Calculated properties

In the lab, ZnTe (F-43m) shows a band gap of 2.26 eV (bulk). We ran DFT-HSE06 on ZnTe (zinc telluride) (F-43m, #216) and found that its computed direct band gap is 2.246 eV. We ran vdW-DF-C09 on Ni2Co3Pd (P-6m2) (-1.5% biaxial strain in the (11-20) plane) and found that its computed energy band gap is 0.0 eV. When BaAlAu$_{2}$Zn (I-4m2, #119) is calculated with DFT-PBEsol, the N(E) within ~0.2 eV of E$_{F}$ is 0.531 states/eV per atom, the Voigt–Reuss–Hill shear modulus is 16.38 GPa, the Young's modulus (Voigt–Reuss–Hill average) is 45.51 GPa, the elastic constant C$_{11}$ is 94.56 GPa, the elastic constant C$_{12}$ is 53.14 GPa and the elastic constant C$_{13}$ is 60.33 GPa. When CsTlTe (P3m1, #156) is calculated with AFQMC, the E$_{coh}$ is 2.581 eV per atom.